When the formation of SiH₃SiH₂* and H* from Si₂H₆* on the Ni/Si-terminated NiSi(111) slab with PF₃ preadsorbed at a surface density of 2.6 nm⁻² (cell cross-section 1.16 nm^2) is calculated with harmonic transition-state theory on RPBE//rev-vdW-DF2 (remark: the layer rearranges into a higher form than its reference, and a lower one may exist; the reactant is unbound in this method, so this means little), the lg(k_fwd/s⁻¹) at 200 °C is 3.7, the lg(k_fwd/s⁻¹) at 300 °C is 5.2 and the lg(k_fwd/s⁻¹) at 400 °C is 6.2.
When the reaction CH2OH* → CHOH* + H* on Al/Cu-terminated η2-CuAl(001) (axes b < c < a) is calculated with harmonic transition-state theory on r2SCAN+rVV10//rev-vdW-DF2 (remark: the same calculation in rev-vdW-DF2 missed its lab check on barriers), the lg(k_fwd/s⁻¹) at 200 °C is -5.0, the lg(k_fwd/s⁻¹) at 300 °C is -1.7, the lg(k_fwd/s⁻¹) at 400 °C is 0.7 and the 300 °C reverse rate constant per site at unit coverages, log10(k/s⁻¹) is 6.1.
We ran HSE06 on r2SCAN geometries on an O atom (bonded to 2 In, 1 Ga and 1 Zn; 3.69 Å from the defect) at an O vacancy with one H 4.0 Å away (charge -1; as H on metal; the missing O was bonded to 1 In, 1 Ga and 1 Zn; the metals nearest to the vacant site are Ga at 1.4 Å, In at 1.7 Å, Zn at 2.2 Å, Zn at 3.3 Å and In at 3.5 Å) in amorphous InGaZnO4 (remark: such values missed their lab check; a learned potential made the glass; metals trap two of the electrons, and in HSE06 such forms are almost never as stable as charge +1) and found that its NQCC C_Q for ¹⁷O is -2.63 MHz.
When Ti replacing Re at the I2 fault, (0001) plane, in Re [No. 194] is calculated with DFT-r2SCAN (remark: not checked against measurements), the segregation energy at the site closest to the fault plane (negative = bound) is -0.522 eV.
When the complex formed by a Zr-on-Al substitution and an O-on-N substitution in wurtzite AlN [No. 186] (charge q = 0, electron spin 1, symmetry ≈ Cs) is calculated with DFT-HSE06 (remark: the ground state is unsure), the total spin-up minus spin-down population of the Al atoms is 0.44 electrons, the total spin-up minus spin-down population of the N atoms is 0.38 electrons, the total spin-up minus spin-down population of the O atoms is 0.12 electrons and the total spin-up minus spin-down population of the Zr atoms is 1.06 electrons.
When gaseous ZrCp(OH)2 (name: (cyclopentadienyl)dihydroxozirconium) is calculated with binary-encounter-Bethe (BEB) theory on G0W0 levels//ωB97X-D3(BJ) (remark: not checked against measurements), the maximum of the total ionization cross section σ_ion(E) for electron collisions is 21.8 Å² and the position of the maximum in the electron ionisation cross-section is 74 eV.
When N on the Si site near the interface of SiO₂ on Si(001) (1.5 Å on the Si side of interface 2, site with 2 O and 2 Si bonded neighbours) is calculated with DFT-HSE06 (remark: one site in one model; one charge is only metastable; includes a wider rearrangement of the stack; its rebonding leaves an atom further out short of a bond; this method missed its lab check), the total mass-weighted displacement, +1/0 is 2.4 amu^½ Å.
We ran a collision-limit estimate on CCSD(T)//PBE0-D3(BJ) on the gas-phase reaction Ir(C5Me5)(CO)2 → Ir(CO)2 + C5Me5 (remark: not checked against measurements; spin-orbit coupling is treated only roughly) and found that its maximum possible log10 k∞ at 200 °C, k∞ in s⁻¹ is -25.1, its maximum possible log10 k∞ at 300 °C, k∞ in s⁻¹ is -17.4 and its maximum possible log10 k∞ at 400 °C, k∞ in s⁻¹ is -12.0.
When an In atom (bonded to 6 O and 1 H; to 6 O without the defect; 2.06 Å from the defect) at an O vacancy with one H 2.7 Å away (charge -1; as H on metal; the missing O was bonded to 3 In and 1 Zn; the metals nearest to the vacant site are In at 1.5 Å, In at 2.1 Å, Zn at 2.2 Å, In at 2.4 Å and In at 3.7 Å) in amorphous In-Zn-O with In:Zn = 2:1 is calculated with DFT-r2SCAN (remark: not checked against measurements; a learned potential made the glass; it may ionize in a larger cell; metals trap two of the electrons, and in HSE06 such forms are almost never as stable as charge +1; without the cell's charged background, about 0.2 eV higher per unit of positive charge; with the core hole its sign may differ), the initial-state ΔBE(In 1s) vs. the In mean in the defect-free film is 0.13 eV and the change in the atom's initial-state In 1s binding energy on introducing the defect is -0.09 eV.
When a C atom (bonded to 3 H and C; one of 6 alike) of intact adsorbed SiH2(NHtBu)2 on clean Si(100)-p(2×2) surface with asymmetric dimers (surface coverage 0.42 nm⁻²) is calculated with HSE06 ΔSCF on r2SCAN+rVV10 geometries (remark: not checked against measurements; at best metastable, as a reacted form is lower), the core-level C 1s binding-energy shift (relative to C bonded to 3 H and C in gaseous SiH2(NHtBu)2) is -0.55 eV.
When a Zn atom (neighbours O at 1.90, 1.99, 2.03 and 2.06 Å; nearest metal Zn at 2.68 Å; 2.35 Å from the defect) at interstitial H (charge +1; as a hydroxyl; nearest metals Zn at 2.3 Å, Zn at 2.4 Å, In at 2.5 Å, In at 2.7 Å and Zn at 2.9 Å) in amorphous In-Zn-O with In:Zn = 1:5 is calculated with LAK on r2SCAN geometries (remark: such values missed their lab check; a learned potential made the glass), the QCC C_Q for Zn-67 is -25.8 MHz and the η (EFG) is 0.49.
We ran ωB97M-V/C-PCM//B3LYP-D4 on the aqueous Si-N bond scission in Si(SiH₃)₂(NH₂)-NHSiH₃, a silicon-rich nitride cluster, by H₃PO₄ (3 additional explicit water molecules, 1 M etchant, associative mechanism) (remark: this method missed its lab check) and found that its Gibbs free energy of the reactant complex relative to the separated reactants at 25 °C is 3.6 kJ mol⁻¹, its Gibbs free energy at 25 °C of adduct intermediate Int1 referenced to the infinitely separated reactants is -11.1 kJ mol⁻¹, its Gibbs free energy of the second transition state (H transfer) relative to the separated reactants at 25 °C is 5.3 kJ mol⁻¹, its G_rel of intermediate 2 (adduct, 25 °C, reference: reactants at infinite separation) is -19.7 kJ mol⁻¹ and its ΔG of the product complex vs. separated reactants (25 °C) is -12.2 kJ mol⁻¹.
We ran DFT-r2SCAN on P on Si's site next to a vacancy of N in β-Si3N4 [P63/m] (on the N site with 3 Si neighbours at a mean 1.74 Å, net spin 0 μB at charge -2 and 1 μB at charge -3) (remark: it has rearranged away from the named sites) and found that its offset ΔQ of the potential energy curve minima for charge states -2 and -3 is 4.36 amu^½ Å and its maximum atomic displacement between charge states -2 and -3 is 0.57 angstrom.
When an O atom (bonded to 3 In and 1 Ga; 2.72 Å from the defect) at an O vacancy (charge +2; the missing O was bonded to 3 In; nearest metals In at 2.2 Å, In at 2.3 Å, In at 2.5 Å, In at 3.4 Å and In at 3.4 Å) in amorphous In-Ga-O with In:Ga = 2:1 is calculated with HSE06 on r2SCAN geometries (remark: such values missed their lab check; a learned potential made the glass), the NQCC C_Q for ¹⁷O is -2.70 MHz.
We ran r2SCAN+rVV10 on HBr on the bare surface of amorphous Al₂O₃ (0.90 intact molecules per nm²) (remark: one small patch, and a learned potential made the glass; at best metastable, as a reacted form is lower in r2SCAN+rVV10) and found that its deformation energy of the surface is 0.13 eV, its deformation energy of the adsorbate is 0.01 eV, its adsorbate-surface interaction energy relative to the deformed fragments is -0.73 eV, its E_ads,nl (nonlocal dispersion part of the adsorption energy) is -0.19 eV, its ΔZPE of adsorption is 0.05 eV and its largest harmonic wavenumber of the adsorbed species is 2259 cm-1.
When the reaction O-H* + O-Ta(OEt)4* → (O)2Ta(OEt)3* + EtOH (later ligand exchange; following O-H* + Ta(OEt)5 → O-Ta(OEt)4* + EtOH; the grafted Ta is bonded to one O and one OH of the surface) on amorphous SiO2 with 4.1 OH per nm² (1.45 nm² cell) is calculated with HSE06-D3(BJ)//r2SCAN+rVV10 (remark: r2SCAN+rVV10 missed its lab check on barriers; one patch of a glass that a learned potential made), the activation energy is 0.36 eV, the activation barrier for the reverse reaction, starting from the adsorbed products is 0.59 eV and the overall kinetic barrier (largest E_later − E_earlier over all pairs of states, counting desorption) is 0.89 eV.
We ran DFT (LDA) on zb-GaN:Zn,W with Zn on 37.5% and W on 12.5% of cation sites (zero external stress, random alloy modelled by one Ga₂₄Zn₁₈W₆N₄₈ SQS) (remark: the same calculation in HSE06 missed its lab check) and found that its theoretical bandgap (counting any defect levels) is 0.54 eV.
When the etch reaction CdF2(s) + 2 NH3(g) → CdF2(NH3)2(g) of bulk CdF2 [Fm-3m] is calculated with RPBE//r2SCAN+rVV10 (remark: only r2SCAN+rVV10 has a lab check's verdict), the overall reaction energy, normalized per atom removed is 0.51 eV.
When C_O + H near the interface of amorphous Al₂O₃ on amorphous InGa₃Zn₂O₈ (depth in a-InGa₃Zn₂O₈ = 1.0 Å, relative to interface 1) is calculated with DFT-HSE06 (remark: one site in one model; a metastable level; the glass itself may hold the carrier; the passivant doesn't stay bonded at the defect; includes a wider rearrangement of the stack; an unsure charge correction; its depth differs with its charge; this method missed its lab check), the trap energy ET − EV for the +3/+2 transition, with respect to the a-InGa₃Zn₂O₈ valence band is 2.67 eV.
We ran RPBE on Pd₃Be [No. 63] (remark: not checked against measurements) and found that its ballistic conductance per unit area across the (111) plane is 0.662 ×10¹⁵ S/m² and its ⟨G/A⟩ in the ballistic limit, averaged over all plane normals is 0.606 ×10¹⁵ S/m².
When the reaction AlH2(iPr-amd)* → AlH(iPr-amd)* + H* on Al/Cu-terminated θ-CuAl2(101) (iPr-amd: N,N'-diisopropylacetamidinate) is calculated with r2SCAN+rVV10//rev-vdW-DF2 (remark: this method puts whole depositions too far uphill), the reaction energy E_rxn, non-interacting separate adsorbates is -0.24 eV.
We ran collision-limit rate theory on r2SCAN-D4//ωB97X-D3(BJ) on the protonolysis reaction Sc(OH)Cl₂(g) + H₂O(g) → Sc(OH)₂Cl(g) + HCl(g) (remark: the same calculation in ωB97M-V missed its lab check on rates; no saddle was found, and the real rate may be far lower; the pair may be trapped as a complex) and found that its base-10 logarithm of an upper limit to the limiting high-pressure rate constant k∞ in cm³ molecule⁻¹ s⁻¹ at 100 °C is -14.6, its base-10 logarithm of an upper limit to the limiting high-pressure rate constant k∞ in cm³ molecule⁻¹ s⁻¹ at 200 °C is -13.4, its base-10 logarithm of an upper limit to the limiting high-pressure rate constant k∞ in cm³ molecule⁻¹ s⁻¹ at 300 °C is -12.6 and its base-10 logarithm of an upper limit to the limiting high-pressure rate constant k∞ in cm³ molecule⁻¹ s⁻¹ at 400 °C is -12.0.
When fluorine incorporated in place of oxygen in an amorphous Ga-Zn-O network (Ga-to-Zn ratio of 1 to 5) (site-averaged (n = 3), defect anion environment 1 Ga + 1 Zn, EF at the conduction band minimum, reference states ½F₂ and ½O₂) is calculated with DFT-HSE06 (remark: a learned potential made the glass; not checked against measurements), the formation energy at charge +1 is -0.49 eV.
When w-ZnO with 4.17% Y and 2.08% compensating vacancies on the cation sublattice (zero external stress, random alloy modelled by one Zn₄₅Y₂O₄₈ SQS) is calculated with r2SCAN+rVV10 (remark: not checked against measurements), the square of the thickness-mode electromechanical coupling factor kt is 9.6 %.
We ran r2SCAN + harmonic transition-state theory on V_O near the amorphous-Al₂O₃/ZnO(112̄0) interface (5.5 Å into the ZnO from interface 1, total charge +2, reaction: H in the O vacancy + H on a nearby anion → the vacancy + H2) (remark: one path at one site in one model; the reactants have a lower arrangement; only H's modes are counted; no tunnelling; not checked against measurements) and found that its hydrogen/deuterium rate ratio of the forward reaction at 125 °C is 3.4 and its hydrogen/deuterium rate ratio of the forward reaction at 400 °C is 2.2.
We ran rev-vdW-DF2 on SiH₂N(CH₃)₂* dissociation into N(CH₃)₂* and SiH₂* on the Co/Si-terminated CoSi₂(110) surface (remark: this method missed its lab check; the saddle has no imaginary mode on a rigid slab; the barrier may be too low, as DFT didn't follow the whole path) and found that its intrinsic activation energy of the surface step, from the adsorbed reactant is 0.72 eV.
We ran r2SCAN+rVV10 on r2SCAN geometries on an excess Ir atom dissolved in OSG (SiCOH) with 1 methyl : 3 Si (lowest-energy site per supercell, averaged over supercells) (remark: not checked against measurements; the glass is a bond-switching model) and found that its trap level Et − Ev (1+/0) is 2.59 eV and its trap level Et − Ev (0/1-) is 3.99 eV.
We ran rev-vdW-DF2 on the dissociation of adsorbed N₂H₄ into NH₂NH* and H* on Ru(101̄5) bearing 2.2 trimethylenemethane per nm² (1.35 nm² cell, tmm: trimethylenemethane) (remark: the layer has a lower arrangement that the search missed; counts from the reactant's rearranged layer; the search may have missed a lower arrangement of the layer) and found that its N-H bond length in the transition state (breaking bond) is 1.51 angstrom, its imaginary frequency of the transition state (magnitude, rigid slab) is 1138 cm-1, its net Bader charge of the adsorbate at the transition state is -0.18 e and its zero-point energy contribution to the forward activation barrier is -0.24 eV.
When an In atom (bonded to 5 O at 2.08 to 2.19 Å) in amorphous In-Ga-Zn oxide (In:Ga:Zn = 2:1:2) (defect-free, quenched sample 6) is calculated with DFT-r2SCAN (remark: such values missed their lab check, which had only other elements; a learned potential made the glass), the ¹¹⁵In nuclear quadrupole coupling constant (C_Q) is -54 MHz and the η (EFG) is 0.65.
When the gas-phase ligand exchange SiBr4 + Al(N(CH3)2)3 → SiBr3N(CH3)2 + Al(N(CH3)2)2Br is calculated with ωB97X-D3(BJ), the entropy of activation at 298 K with respect to the free reactants (singlet channel, 1 bar standard state) is -187.4 J/(mol K) and the zero-point vibrational energy contribution to the enthalpy of activation from separated reactants along the singlet path is 3.5 kJ mol⁻¹.
When the reaction Ti-O + HCl → Ti-Cl + H-O of one molecule with one Ti-O bond in SrTiO₃ glass (at one 1.79 Å bond of the attacked TiO5 unit, selected for low transition-state energy, the leaving O bound to 2 Ti and 1 Sr at 106° and 157° from the bond) is calculated with rev-vdW-DF2 on r2SCAN+rVV10 geometries (remark: the same calculation in r2SCAN+rVV10 missed its lab check on reaction energies; a learned potential made the glass; other bonds change too; the search is unsure in glasses with a metal; the molecule falls apart with no barrier; the attacked bond doesn't fully break), the ΔE_rxn (vs. free molecule + empty glass, negative = favourable) is -0.68 eV.
We ran ωB97M-V/SMD//B3LYP-D4 with no outer waters on [WOF₃(OH)₂]2- in aqueous media (S = 1/2 state in an octahedral environment) and found that its min. W-F Wiberg bond order (WBO) is 0.41, its max Wiberg BO for W–F bonds is 0.47, its W–oxo bond order (Wiberg) is 1.63 and its Wiberg bond order of the W–hydroxide bond is 0.66.